{"formula": "Si(100)-(2×1), with one H on each dimer atom", "case": "surface Si atom (bonded to H and 2 Si, and to Cl of the adsorbate; 0.1 Å above the adsorbate-free surface's top heavy atom) beside adsorbed atomic Cl, coverage 0.85 per nm²", "xc": "r2SCAN ΔSCF on r2SCAN+rVV10 geometries", "remark": "its lab check passed, but had no case like this; a bond of the surface opens", "Si 2p3/2 binding energy (referenced to the vacuum level of the adsorbate-free surface, calibrated to one measured line) [eV]": 105.08, "Si 2p3/2 CLS relative to the substrate component [eV]": 1.23, "initial-state Si 2p3/2 chemical shift referenced to the substrate signal [eV]": 0.75, "final-state relaxation term in BE(Si 2p3/2) − BE(substrate Si 2p3/2) [eV]": 0.48}
{"formula": "β-Si3N4(0001) with 6.0 F and 6.0 NH per nm²", "case": "surface Si atom (bonded to 3 N, and to C of the adsorbate; 1.2 Å below the adsorbate-free surface's top heavy atom) beside reacted AlEt3 (split into C4H10AlF (with F from the slab, on F) and C2H5 (on Si)), coverage 0.67 per nm²", "xc": "r2SCAN ΔSCF on r2SCAN+rVV10 geometries", "remark": "its lab check passed, but had no case like this; other products may be lower", "Si 2p3/2 binding energy (referenced to the vacuum level of the adsorbate-free surface, calibrated to one measured line) [eV]": 106.40, "Si 2p3/2 CLS relative to the substrate component [eV]": -0.39, "initial-state Si 2p3/2 chemical shift referenced to the substrate signal [eV]": -0.51, "final-state relaxation term in BE(Si 2p3/2) − BE(substrate Si 2p3/2) [eV]": 0.12}